Computed values

W(110) (bare) against a-Si₃N₄ terminated by NH₂ at 4.3 per nm² and NH at 4.3 per nm², initial uptake of bis(ethylbenzene)molybdenum after the inhibitor aniline (100 Pa; a layer with a one-molecule gap in each cell wherever it stays), precursor at 10 Pa
functional: transition-state theory on rev-vdW-DF2//r2SCAN+rVV10 (no better than guessing on published processes)
remark: this method missed its lab check on sticking probabilities; first steps on ideal surfaces, not a film's selectivity; one patch of a glass that a learned potential made; the slab has a lower form; this approach missed its lab check on selectivity; uptake on Si3N4 is rough; uptake on W(110) may be too high
log10 of the uptake selectivity for W(110) over Si₃N₄ (ratio of rates) at 150 °C: 19.3
log10 of the uptake selectivity for W(110) over Si₃N₄ (ratio of rates) at 250 °C: 16.9
log10 of the uptake selectivity for W(110) over Si₃N₄ (ratio of rates) at 350 °C: 15.3